Simulation summary

Q: What does DFT (r2SCAN) give for Li<sub>2</sub>WO<sub>4</sub> (lithium tungstate) (I-4)?
A: The magnetic moment per atom is 0.0 μB/atom.